Crystal & Space group & Method & Unscreened plasma frequency [eV] & Root mean square (RMS) electron velocity on the Fermi surface [×10⁵ m/s] & ρ$_{0λ}$ product [×10⁻¹⁶ Ω m²] & Minimum unscreened plasma frequency [eV] & Plasma frequency along the direction where it is highest [eV] & Product of bulk resistivity and mean free path (ρ$_{0λ}$) along the optimal axis [×10⁻¹⁶ Ω m²] \\
\hline
Ti$_6$CoPd$_5$ & C2/m, #12 & DFT-r2SCAN & 2.21 & 1.76 & 19.7 & 1.57 & 2.72 & 13.7 \\
TaIrZn2 & Pmmn & DFT-r2SCAN & 3.51 & 4.72 & 20.5 & 3.23 & 3.95 & 15.1 \\
Ta$_6$C$_3$N & R3, #146 & DFT-r2SCAN & 3.25 & 3.35 & 16.8 & 3.19 & 3.38 & 15.3 \\
VRh2Cu & P4/mmm & DFT-r2SCAN & 3.99 & 3.98 & 13.5 & 3.75 & 4.11 & 12.9 \\
Cu$_2$PdTe$_6$ & P$\bar{3}$1m, #162 & r²SCAN+rVV10 & 5.61 & 7.75 & 13.1 & 5.39 & 6.02 & 11.8 \\
Pd3PtGe & C2/m & DFT-r2SCAN & 4.59 & 5.16 & 13.0 & 3.61 & 5.30 & 9.24 \\
BaMg$_3$Zn$_2$ & C2/m, #12 & DFT-r2SCAN & 3.95 & 5.05 & 17.8 & 2.58 & 4.84 & 12.0 \\
Sr$_8$As$_2$P$_3$ & Cmmm, #65 & r²SCAN+rVV10 & 1.39 & 3.52 & 96.2 & 1.31 & 1.45 & 86.9 \\
Y$_3$Ga$_3$Al$_2$ & Cmcm, #63 & DFT-r2SCAN & 2.38 & 3.07 & 28.9 & 1.98 & 2.91 & 20.1 \\
Ba$_3$BiTe$_2$O$_9$ & P$\bar{3}$m1, #164 & DFT-r2SCAN & 2.64 & 6.62 & 47.5 & 2.44 & 2.73 & 44.5 \\
Fe$_4$CoGa & P4/mmm, #123 & DFT-r2SCAN & 5.56 & 5.14 & 11.3 & 5.46 & 5.61 & 10.5 \\
Ca$_3$PtGa$_3$Ge$_2$ & P$\bar{6}$2m, #189 & DFT-r2SCAN & 3.40 & 5.99 & 27.1 & 2.96 & 3.60 & 25.0 \\
Sr$_2$PtAu$_3$Al$_4$ & P$\bar{4}$m2, #115 & DFT-r2SCAN & 4.85 & 6.28 & 14.0 & 3.43 & 5.42 & 11.1 \\
Ca3Rh3Zn & Cmcm & DFT-r2SCAN & 2.67 & 4.16 & 31.2 & 1.82 & 3.13 & 22.0 \\
LaYPd$_5$Ga$_2$ & P4/mmm, #123 & DFT-r2SCAN & 4.16 & 4.82 & 15.0 & 3.87 & 4.30 & 13.5 \\
CaY$_2$Cu$_2$AgIn$_3$ & Amm2, #38 & DFT-r2SCAN & 3.84 & 4.79 & 17.5 & 2.96 & 5.12 & 10.3 \\
MgPt$_9$Zn$_2$ & P4/mmm, #123 & DFT-r2SCAN & 5.82 & 4.54 & 7.54 & 5.42 & 6.01 & 7.10 \\
BaMg3Zn & P21/m & DFT-r2SCAN & 3.67 & 4.95 & 20.3 & 3.42 & 3.90 & 19.0 \\
Pd$_2$Au$_6$Ga & P$\bar{1}$, #2 & DFT-r2SCAN & 6.64 & 9.26 & 10.7 & 6.34 & 6.99 & 9.85 \\
LaMnGe$_2$ & P2$_1$/m, #11 & DFT-r2SCAN & 2.30 & 2.83 & 29.9 & 2.01 & 2.66 & 23.5 \\
SrPd$_2$InGa & P4/nmm, #129 & DFT-r2SCAN & 5.13 & 6.81 & 13.3 & 4.35 & 5.48 & 11.2 \\
VFePd$_4$ & P4/mmm, #123 & DFT-r2SCAN & 4.48 & 3.88 & 10.7 & 1.77 & 5.35 & 7.61 \\
YPd$_5$Ga & P4/mmm, #123 & DFT-r2SCAN & 4.33 & 6.47 & 17.7 & 4.27 & 4.36 & 17.2 \\
ScTi2Cu4 & I4/mmm & DFT-r2SCAN & 3.81 & 3.83 & 13.9 & 2.70 & 4.25 & 11.5 \\